Simulation summary

r²SCAN run on HoNiC2 [Amm2] finished: heat of formation = -0.5 eV atom⁻¹
r²SCAN run on hexagonal RuScGe [P-62m, hexagonal] finished: heat of formation = -0.9 eV atom⁻¹
r²SCAN+U run on Cu4Mg2V6O21 [P1] finished: heat of formation = -2.1 eV atom⁻¹
r²SCAN run on Au2Al2Sn [P63/mmc] finished: heat of formation = -0.3 eV atom⁻¹
r²SCAN+U run on MnSr2Si2O7 melilite finished: heat of formation = -3.1 eV atom⁻¹
HSE06+D3 run on CdIn4As4Se [R3m] finished: heat of formation = -0.4 eV atom⁻¹
r²SCAN+rVV10 run on cubic Sc3Se3S [I4_132, cubic] finished: heat of formation = -2.0 eV atom⁻¹
r²SCAN run on triclinic KCrO3F (potassium fluorotrioxochromate(VI)) [P1, triclinic] finished: heat of formation = -2.2 eV atom⁻¹
HSE06+D3 run on rhombohedral ZnCd4Se5 [R3m, rhombohedral] finished: heat of formation = -0.7 eV atom⁻¹
r²SCAN+rVV10 run on trigonal MoSeS (molybdenum sulfoselenide) [P-3m1, trigonal] finished: heat of formation = -0.9 eV atom⁻¹
r²SCAN run on orthorhombic Cd7Cs3 [Cmmm, orthorhombic] finished: heat of formation = -0.1 eV atom⁻¹
r²SCAN+rVV10 run on Tb5SbTe5 [C2/m] finished: heat of formation = -1.6 eV atom⁻¹
r²SCAN run on cubic ZnPd7 [Fm-3m, cubic] finished: heat of formation = -0.2 eV atom⁻¹
r²SCAN run on orthorhombic CuSc2Se [Pnma, orthorhombic] finished: heat of formation = -1.0 eV atom⁻¹
r²SCAN run on tetragonal Al2Ni5Ge [I4/mmm, tetragonal] finished: heat of formation = -0.4 eV atom⁻¹
r²SCAN run on monoclinic VBiPbO5 [C2/m, monoclinic] finished: heat of formation = -1.9 eV atom⁻¹